Calculated properties

With r2SCAN, we obtain for CaPd4Bi2 (P42/mnm) a Ca 3d partial density of states at the Fermi level per eV per Ca atom of 0.25, a Pd 4d partial density of states at the Fermi level per eV per Pd atom of 0.29, a Bi 6s partial density of states at the Fermi level per eV per Bi atom of 0.016 and a Bi 6p partial density of states at the Fermi level per eV per Bi atom of 0.52.
With r2SCAN, we obtain for AlAu$_8$Mg$_2$ (No. 71) an Au 5d partial density of states at the Fermi level per eV per Au atom of 0.064 and an Al 3p partial density of states at the Fermi level per eV per Al atom of 0.36.
With r2SCAN+rVV10, we obtain for Cs$_3$I$_7$In$_2$ (No. 139) an In 5s partial density of states at the Fermi level per eV per In atom of 0.38, an In 5p partial density of states at the Fermi level per eV per In atom of 0.092 and an I 5p partial density of states at the Fermi level per eV per I atom of 0.11.
With r2SCAN, we obtain for La$_5$Si$_3$ (No. 193) a La 5d partial density of states at the Fermi level per eV per La atom of 0.87, a La 4f partial density of states at the Fermi level per eV per La atom of 0.068 and a Si 3p partial density of states at the Fermi level per eV per Si atom of 0.13.
With r2SCAN, we obtain for Ag$_2$GaMg$_2$ (No. 12) an Ag 4d partial density of states at the Fermi level per eV per Ag atom of 0.042, a Ga 4s partial density of states at the Fermi level per eV per Ga atom of 0.066 and a Ga 4p partial density of states at the Fermi level per eV per Ga atom of 0.54.
Calculations on AsPtSc (No. 216) with r2SCAN yield a Sc 3d partial density of states at the Fermi level per eV per Sc atom of 0.007, a Pt 5d partial density of states at the Fermi level per eV per Pt atom of 0.00, an As 4s partial density of states at the Fermi level per eV per As atom of 0.00 and an As 4p partial density of states at the Fermi level per eV per As atom of 0.002.
With r2SCAN, we obtain for Zr4ZnGa3 (Pmm2) a Zr 4d partial density of states at the Fermi level per eV per Zr atom of 1.07, a Zn 3d partial density of states at the Fermi level per eV per Zn atom of 0.031, a Ga 4s partial density of states at the Fermi level per eV per Ga atom of 0.006 and a Ga 4p partial density of states at the Fermi level per eV per Ga atom of 0.18.
Calculations on LiO$_4$Ti$_2$ (No. 10) with r2SCAN+U yield a Ti 3d partial density of states at the Fermi level per eV per Ti atom of 0.19 and an O 2p partial density of states at the Fermi level per eV per O atom of 0.013.
Calculations on CuNiV$_2$ (No. 123) with r2SCAN yield a V 3d partial density of states at the Fermi level per eV per V atom of 1.11, a Ni 3d partial density of states at the Fermi level per eV per Ni atom of 0.54 and a Cu 3d partial density of states at the Fermi level per eV per Cu atom of 0.20.
Calculations on C$_4$Ta$_4$Y (No. 87) with r2SCAN yield an Y 4d partial density of states at the Fermi level per eV per Y atom of 0.34, a Ta 5d partial density of states at the Fermi level per eV per Ta atom of 0.30 and a C 2p partial density of states at the Fermi level per eV per C atom of 0.063.
With r2SCAN, we obtain for CaRh6Sb3As (P-6m2) a Ca 3d partial density of states at the Fermi level per eV per Ca atom of 0.21, a Rh 4d partial density of states at the Fermi level per eV per Rh atom of 0.68, a Sb 5s partial density of states at the Fermi level per eV per Sb atom of 0.035, a Sb 5p partial density of states at the Fermi level per eV per Sb atom of 0.32, an As 4s partial density of states at the Fermi level per eV per As atom of 0.007 and an As 4p partial density of states at the Fermi level per eV per As atom of 0.29.
With r2SCAN, we obtain for YSc4Ag5 (P4/mmm) an Y 4d partial density of states at the Fermi level per eV per Y atom of 0.85, a Sc 3d partial density of states at the Fermi level per eV per Sc atom of 0.88 and an Ag 4d partial density of states at the Fermi level per eV per Ag atom of 0.060.
With r2SCAN, we obtain for CaGe$_3$Ni (No. 65) a Ca 3d partial density of states at the Fermi level per eV per Ca atom of 0.27, a Ni 3d partial density of states at the Fermi level per eV per Ni atom of 0.40, a Ge 4s partial density of states at the Fermi level per eV per Ge atom of 0.027 and a Ge 4p partial density of states at the Fermi level per eV per Ge atom of 0.26.
With r2SCAN, we obtain for La3Pd3Ga (C2/m) a La 5d partial density of states at the Fermi level per eV per La atom of 1.06, a La 4f partial density of states at the Fermi level per eV per La atom of 0.11, a Pd 4d partial density of states at the Fermi level per eV per Pd atom of 0.15, a Ga 4s partial density of states at the Fermi level per eV per Ga atom of 0.054 and a Ga 4p partial density of states at the Fermi level per eV per Ga atom of 0.63.
With r2SCAN, we obtain for Ce$_2$LaS$_4$Y (No. 10) a La 5d partial density of states at the Fermi level per eV per La atom of 0.77, a La 4f partial density of states at the Fermi level per eV per La atom of 0.18, a Ce 5d partial density of states at the Fermi level per eV per Ce atom of 0.78, a Ce 4f partial density of states at the Fermi level per eV per Ce atom of 0.91, an Y 4d partial density of states at the Fermi level per eV per Y atom of 0.74 and a S 3p partial density of states at the Fermi level per eV per S atom of 0.052.
Calculations on AgCa$_4$Rh (No. 15) with r2SCAN yield a Ca 3d partial density of states at the Fermi level per eV per Ca atom of 0.41, a Rh 4d partial density of states at the Fermi level per eV per Rh atom of 0.18 and an Ag 4d partial density of states at the Fermi level per eV per Ag atom of 0.022.
With r2SCAN, we obtain for AuHo$_2$ (No. 62) a Ho 5d partial density of states at the Fermi level per eV per Ho atom of 0.95 and an Au 5d partial density of states at the Fermi level per eV per Au atom of 0.080.
With r2SCAN, we obtain for SrSc2MgAu4 (R-3m) a Sr 4d partial density of states at the Fermi level per eV per Sr atom of 0.67, a Sc 3d partial density of states at the Fermi level per eV per Sc atom of 1.08 and an Au 5d partial density of states at the Fermi level per eV per Au atom of 0.064.
Calculations on AlHfRuSc (No. 99) with r2SCAN yield a Sc 3d partial density of states at the Fermi level per eV per Sc atom of 0.29, a Hf 5d partial density of states at the Fermi level per eV per Hf atom of 0.39, a Ru 4d partial density of states at the Fermi level per eV per Ru atom of 0.43 and an Al 3p partial density of states at the Fermi level per eV per Al atom of 0.073.
Calculations on Ta$_8$Tc (No. 139) with r2SCAN yield a Ta 5d partial density of states at the Fermi level per eV per Ta atom of 0.81 and a Tc 4d partial density of states at the Fermi level per eV per Tc atom of 0.37.
With r2SCAN, we obtain for In$_5$Mn$_2$Ti$_4$ (No. 10) a Ti 3d partial density of states at the Fermi level per eV per Ti atom of 0.85, a Mn 3d partial density of states at the Fermi level per eV per Mn atom of 0.51, an In 5s partial density of states at the Fermi level per eV per In atom of 0.031 and an In 5p partial density of states at the Fermi level per eV per In atom of 0.18.
With r2SCAN, we obtain for Ga$_2$Pu (No. 191) a Pu 6d partial density of states at the Fermi level per eV per Pu atom of 0.59, a Pu 5f partial density of states at the Fermi level per eV per Pu atom of 1.12, a Ga 4s partial density of states at the Fermi level per eV per Ga atom of 0.006 and a Ga 4p partial density of states at the Fermi level per eV per Ga atom of 0.24.
With r2SCAN, we obtain for AgGa$_2$Zn$_8$ (No. 12) an Ag 4d partial density of states at the Fermi level per eV per Ag atom of 0.031, a Zn 3d partial density of states at the Fermi level per eV per Zn atom of 0.006, a Ga 4s partial density of states at the Fermi level per eV per Ga atom of 0.052 and a Ga 4p partial density of states at the Fermi level per eV per Ga atom of 0.34.
Calculations on Ag$_3$MgSb$_4$Sr$_2$ (No. 115) with r2SCAN+rVV10 yield a Sr 4d partial density of states at the Fermi level per eV per Sr atom of 0.081, an Ag 4d partial density of states at the Fermi level per eV per Ag atom of 0.028, a Sb 5s partial density of states at the Fermi level per eV per Sb atom of 0.022 and a Sb 5p partial density of states at the Fermi level per eV per Sb atom of 0.18.